* dehydrated K-natrolite (Al2K2Si3O10): r2SCAN hole mass (along c) 2.1 m_e, hole mass (along b) 7.9 m_e, hole mass (along a) 8.7 m_e
* GdHSe [#187]: r2SCAN hole mass (in the ab plane) 0.23 m_e, hole mass (along c) 1.4 m_e
* Zr2Tl3LiS6 [#12]: r2SCAN hole mass (at 3° from the normal to the ab plane) 0.17 m_e, hole mass (at 3° from a) 0.70 m_e, hole mass (along b) 0.73 m_e
* C4H14Cl2N2O6Zn [C2/c]: r2SCAN+rVV10 hole mass (at 20° from the normal to the bc plane) 3.8 m_e
* WO(Se2O5)(SeO3) [Cc]: r2SCAN+rVV10 hole mass (at 5° from a) 4.3 m_e, hole mass (along b) 19 m_e, hole mass (at 5° from the normal to the ab plane) 27 m_e
* Ti7MnCaSr7O24 [#160]: r2SCAN+U hole mass (in the ab plane) 1.9 m_e, hole mass (along c) 1.9 m_e
* C16H12Cl2N2S3 [C2/c]: r2SCAN+rVV10 hole mass (along c) 1.1 m_e, hole mass (along b) 15 m_e
* PuLiCl6 [#162]: r2SCAN+rVV10 hole mass (in the ab plane) 17 m_e, hole mass (along c) 2.6 m_e
* La2(HPO3)3·2H2O [P-1]: r2SCAN hole mass (at 10° from the normal to the ab plane) 6.8 m_e, hole mass (at 9° from [1−10]) 17 m_e
* RbScF4 [Cmcm]: r2SCAN hole mass (along c) 3.3 m_e, hole mass (along b) 4.4 m_e, hole mass (along a) 19 m_e
* C13H11N3OS [#2]: r2SCAN+rVV10 hole mass (at 9° from b) 10 m_e, hole mass (at 9° from the normal to the bc plane) 26 m_e
* Pb2VO9As2 [#14]: r2SCAN+U hole mass (at 9° from the normal to the bc plane) 1.9 m_e, hole mass (along b) 3.2 m_e, hole mass (at 9° from c) 13 m_e
* hexagonal TcBaO3: r2SCAN hole mass (in the ab plane) 3.9 m_e, hole mass (along c) 4.2 m_e
* C18H10S2 [P21/c]: r2SCAN+rVV10 hole mass (along b) 7.5 m_e, hole mass (at 20° from the normal to the ab plane) 44 m_e
* RhScNd2O6 [#14]: r2SCAN hole mass (along b) 3.7 m_e, hole mass (at 6° from the normal to the ab plane) 3.9 m_e, hole mass (at 6° from a) 4.3 m_e
* In2AuCuS4 [#42]: r2SCAN hole mass (along b) 1.2 m_e, hole mass (along c) 1.7 m_e, hole mass (along a) 6.2 m_e